Simulation summary

Formula, Space group, Case, Theory, Result
BaCaCdSb2, "Cmc21, orthorhombic", -, PET-OMat-S (machine-learned potential), volume 34.0 Å³ per atom
Ni4AgAl5, P4/mmm, "neutral Ni-on-Ag antisite, 40-atom cell", DFT-r2SCAN, average outward relaxation of the first-neighbor shell around the defect -0.076 angstrom; maximum atomic displacement in the host lattice 0.138 angstrom
Hf2TiN2, C2/m, -, DFT-PBEsol, ΔEf -1.67 eV/atom
SrIr2Si2, I4/mmm, "(100) surface, 16.4 Å film", DFT-HSE06, computed energy gap 0.00 eV
CdZn3S3Se, "Cm, monoclinic", -, Stillinger-Weber (force field), lowest zone-center optical phonon frequency (negative if imaginary) 93.56 cm⁻¹
Ca3VN3, "Cmcm, orthorhombic", "cadmium-for-vanadium substitution (Cd_V), sublattice concentration 1/4", DFT-HSE06, length of lattice vector a 8.791 angstrom; cell parameter along the b axis 10.35 angstrom; unit cell dimension c 4.976 angstrom; average distance from the dopant site to its 3 nearest neighbors 2.191 angstrom; atomic volume change ΔΩ/Ω0 2.422 %
changchengite (IrBiS), -, -, DFT-r2SCAN, computed energy gap 0.94 eV
Fe5B2, Cmmm, "(100) surface, 4.3 Å film", DFT-r2SCAN, work function Φ 4.09 eV